{"formula": "Sr3AsClBr2", "sg": "P4/mmm", "xc": "DFT-LDA", "elastic constant C33 [GPa]": 94.97, "elastic constant C44 [GPa]": 13.51, "ν (Hill average)": 0.258, "longitudinal acoustic velocity (polycrystalline average) [km/s]": 4.151, "polycrystalline shear wave velocity [km/s]": 2.372, "Debye temperature (elastic) [K]": 248.0}